* ordered Al1.5Ga0.5NP (Cmm2): PET-OMat-S (machine-learned potential) transverse speed of sound in a polycrystal 4.488 km/s, elastic Debye temperature 598.2 K
* Pb1 Pd6 Sn1 (Fm-3m): PET-OMAD-S (machine-learned potential) transverse speed of sound in a polycrystal 2.131 km/s, elastic Debye temperature 282.2 K
* Mn1 P1 Pd5 (P4/mmm): DFT-PBEsol transverse speed of sound in a polycrystal 2.661 km/s, elastic Debye temperature 364.4 K
* As1 Ir1 Pd5 (P4/mmm): DFT-PBEsol transverse speed of sound in a polycrystal 2.125 km/s, elastic Debye temperature 287.9 K
* Fr2PI3Br2 (Cm): DFT-PBEsol transverse speed of sound in a polycrystal 0.993 km/s, elastic Debye temperature 93.03 K
* Li2GeSe3 (Cc): DFT-PBEsol transverse speed of sound in a polycrystal 1.694 km/s, elastic Debye temperature 198.2 K
* ordered NaInS1.5Se0.5 (C2): DFT-PBEsol transverse speed of sound in a polycrystal 1.549 km/s, elastic Debye temperature 173.0 K
* Cu3 Ga1 In2 Te6 (Cm): PET-OMAD-S (machine-learned potential) transverse speed of sound in a polycrystal 1.731 km/s, elastic Debye temperature 188.8 K
* TaNb3As4P4 (P1): DFT-PBEsol transverse speed of sound in a polycrystal 3.729 km/s, elastic Debye temperature 480.4 K
* Mn2 Sc3 Zn1 (P4/mmm): DFT-PBEsol transverse speed of sound in a polycrystal 2.709 km/s, elastic Debye temperature 353.4 K
* Zr2SiGeO8 (I-4m2): DFT-PBEsol transverse speed of sound in a polycrystal 4.280 km/s, elastic Debye temperature 634.5 K
* Ca2Os2SiGeC (Cm): PET-OMat-S (machine-learned potential) transverse speed of sound in a polycrystal 2.700 km/s, elastic Debye temperature 340.8 K
* Ag1 Al2 Cu1 S2 Se2 (P1): DFT-PBEsol transverse speed of sound in a polycrystal 2.399 km/s, elastic Debye temperature 291.4 K
* Al5P2AsN2 (I-4m2): HISS transverse speed of sound in a polycrystal 4.758 km/s, elastic Debye temperature 627.5 K
* CoIrNi4Cu2 (I4/mmm): PET-OMat-S (machine-learned potential) transverse speed of sound in a polycrystal 2.821 km/s, elastic Debye temperature 414.9 K
* C6 Pb1 Si5 (Pmm2): HISS transverse speed of sound in a polycrystal 5.896 km/s, elastic Debye temperature 865.9 K
* MgSe (magnesium selenide) (R3m): DFT-r2SCAN transverse speed of sound in a polycrystal 2.335 km/s, elastic Debye temperature 262.9 K
* ordered AlAs0.75Sb0.25 (P-4m2): DFT-PBEsol transverse speed of sound in a polycrystal 3.051 km/s, elastic Debye temperature 348.9 K
* ScTaO4 (scandium tantalate) (Cmmm): DFT (LDA) transverse speed of sound in a polycrystal 3.771 km/s, elastic Debye temperature 554.8 K